Computed values

AlN(10-10) with full NH2 coverage of the surface Al sites and full H coverage of the surface N sites (one per site), reaction N-AlEt2* + NH3 → N-AlEt(NH2)* + C2H6 (co-reactant's ligand exchange; following N-H* + AlEt3 → N-AlEt2* + C2H6; the grafted Al is bonded to one N and one NH2 of the surface), 0.93 nm² cell
functional: r2SCAN+rVV10
H-C distance at the transition state (a bond that the reaction forms): 1.54 Å
Al-N distance at the transition state (a bond that the reaction forms): 1.94 Å
N-H distance at the transition state (a bond that the reaction breaks): 1.20 Å
Al-C distance at the transition state (a bond that the reaction breaks): 2.39 Å
lower bound on the transition state's imaginary frequency: 1097 cm-1

alpha-cristobalite SiO2 (101) surface, single silanol coverage 4.9 /nm², reaction O-H* + RuCp2 → O-Ru(C5H5)* + CpH (first ligand exchange), 1.63 nm² cell
functional: r2SCAN+rVV10
H-C distance at the transition state (a bond that the reaction forms): 1.13 Å
Ru-O distance at the transition state (a bond that the reaction forms): 3.00 Å
O-H distance at the transition state (a bond that the reaction breaks): 1.89 Å
Ru-C distance at the transition state (a bond that the reaction breaks, shortest of 5): 2.18 Å
Ru-C distance at the transition state (a bond that the reaction breaks, longest of 5): 2.43 Å
lower bound on the transition state's imaginary frequency: 188 cm-1

Ru(0001) clean surface, reaction Pt(MeCp)Me3 → C9H15Pt* + H* (dissociative adsorption), 1.01 nm² cell
functional: r2SCAN+rVV10
H-C distance at the transition state (a bond that the reaction breaks): 1.40 Å
lower bound on the transition state's imaginary frequency: 828 cm-1

hydroxylated m-ZrO2(-111), bridging OH coverage 4.5 nm⁻², reaction O-H* + Mo(MeCp)(CO)2(NO) → O-Mo(CO)2(NO)* + MeCpH (Mo(MeCp)(CO)2(NO) = dicarbonyl(methylcyclopentadienyl)(nitrosyl)molybdenum), 1.33 nm² cell
functional: r2SCAN+rVV10
H-C distance at the transition state (a bond that the reaction forms): 1.26 Å
Mo-O distance at the transition state (a bond that the reaction forms): 2.04 Å
O-H distance at the transition state (a bond that the reaction breaks): 1.40 Å
Mo-C distance at the transition state (a bond that the reaction breaks, shortest of 5): 2.53 Å
Mo-C distance at the transition state (a bond that the reaction breaks, longest of 5): 3.19 Å
lower bound on the transition state's imaginary frequency: 752 cm-1

otherwise clean GaAs(001)-β2(2×4) surface, reaction PH3(g) + CH3* → PH2* + CH4(g) (exchange with a surface group; the molecule's H atom bonds to the surface group's C atom, and the rest of the molecule stays on the surface) at a surface Ga atom at the trench's edge, a neighbouring As bears H, 2.55 nm² cell
functional: r2SCAN+rVV10
H-C distance at the transition state (a bond that the reaction forms): 1.37 Å
P-H distance at the transition state (a bond that the reaction breaks): 1.84 Å
Ga-C distance at the transition state (a bond that the reaction breaks): 2.20 Å
lower bound on the transition state's imaginary frequency: 1195 cm-1

amorphous WO3 with 4.1 OH/nm² (model of the native oxide on W), reaction O-H* + HfCpCl3 → O-HfCl3* + CpH (HfCpCl3 = trichloro(cyclopentadienyl)hafnium), 1.46 nm² cell
functional: r2SCAN+rVV10
remark: one patch of a glass that a learned potential made
H-C distance at the transition state (a bond that the reaction forms): 1.37 Å
Hf-O distance at the transition state (a bond that the reaction forms): 2.16 Å
O-H distance at the transition state (a bond that the reaction breaks): 1.26 Å
lower bound on the transition state's imaginary frequency: 1091 cm-1

α-phase Al2O3(0001) surface after hydroxylation, with an areal density of bridging OH of 15.3 nm⁻², reaction O-H* + O-AlMe(OiPr)* → (O)2Al(OiPr)* + CH4 (later ligand exchange; following O-H* + AlMe2(OiPr) → O-AlMe(OiPr)* + CH4; the grafted Al is bonded to one O and one OH of the surface), 1.37 nm² cell
functional: r2SCAN+rVV10
H-C distance at the transition state (a bond that the reaction forms): 1.40 Å
O-H distance at the transition state (a bond that the reaction breaks): 1.23 Å
Al-C distance at the transition state (a bond that the reaction breaks): 2.18 Å
lower bound on the transition state's imaginary frequency: 1144 cm-1

amorphous InGaZnO4 with 6.9 OH per nm², reaction O-Mg(C5H5)* + H2O → O-Mg(OH)* + CpH (co-reactant's ligand exchange; following O-H* + MgCp2 → O-Mg(C5H5)* + CpH; the grafted Mg is bonded to one O and one OH of the surface), 1.16 nm² cell
functional: r2SCAN+rVV10
remark: one patch of a glass that a learned potential made
H-C distance at the transition state (a bond that the reaction forms): 1.28 Å
Mg-O distance at the transition state (a bond that the reaction forms): 1.94 Å
O-H distance at the transition state (a bond that the reaction breaks): 1.42 Å
Mg-C distance at the transition state (a bond that the reaction breaks, shortest of 5): 2.43 Å
Mg-C distance at the transition state (a bond that the reaction breaks, longest of 5): 3.07 Å
lower bound on the transition state's imaginary frequency: 625 cm-1

Si(100) (2×1) reconstructed surface with every dimer atom capped by one H, reaction Si-H* + HfCp2Me2 → Si-Hf(C5H5)2Me* + CH4 (HfCp2Me2 = bis(cyclopentadienyl)dimethylhafnium), 1.18 nm² cell
functional: r2SCAN+rVV10
H-C distance at the transition state (a bond that the reaction forms): 1.54 Å
Hf-Si distance at the transition state (a bond that the reaction forms): 3.18 Å
Si-H distance at the transition state (a bond that the reaction breaks): 1.75 Å
Hf-C distance at the transition state (a bond that the reaction breaks): 2.47 Å
lower bound on the transition state's imaginary frequency: 861 cm-1
zero-point correction to the transition-state energy (relative to the separated reactants): 0.07 eV

a-Si3N4 with 4.3 NH2/nm² and 4.3 NH/nm², reaction C7H5O2* + H* → C6H6 + CO2* at a full inhibitor layer of benzoic acid (bound by PhCOOH + NH2* → C7H5O2* + NH3; 4.3 per nm²), 1.16 nm² cell
functional: r2SCAN+rVV10
remark: one patch of a glass that a learned potential made; the slab has a lower form
H-C distance at the transition state (a bond that the reaction forms): 1.10 Å
C-C distance at the transition state (a bond that the reaction breaks): 1.68 Å
N-H distance at the transition state (a bond that the reaction breaks): 2.45 Å
lower bound on the transition state's imaginary frequency: 112 cm-1

otherwise clean (11-20)-oriented GaN surface, reaction H2(g) + CH3* → H* + CH4(g) (exchange with a surface group; the molecule's H atom bonds to the surface group's C atom, and the rest of the molecule stays on the surface) at a surface Ga atom, a neighbouring N bears H, 1.14 nm² cell
functional: r2SCAN+rVV10
H-C distance at the transition state (a bond that the reaction forms): 1.47 Å
H-H distance at the transition state (a bond that the reaction breaks): 1.02 Å
Ga-C distance at the transition state (a bond that the reaction breaks): 2.11 Å
lower bound on the transition state's imaginary frequency: 1120 cm-1

amorphous Ta2O5 with 4.7 OH per nm², carrying the product of O-H* + Ru(dmbd)(CO)3 → O-Ru(CO)3(dmbd·H)*, reaction Ru(CO)3(dmbd·H)* + H2 → RuH(CO)3* + dmbd·H2, 1.27 nm² cell
functional: r2SCAN+rVV10
remark: one patch of a glass that a learned potential made; the precursor's own reaction is doubtful; the slab has a lower form
H-C distance at the transition state (a bond that the reaction forms): 1.65 Å
Ru-H distance at the transition state (a bond that the reaction forms): 1.72 Å
H-H distance at the transition state (a bond that the reaction breaks): 0.99 Å
Ru-C distance at the transition state (a bond that the reaction breaks): 2.37 Å
lower bound on the transition state's imaginary frequency: 764 cm-1
zero-point correction to the transition-state energy (relative to the separated reactants): 0.11 eV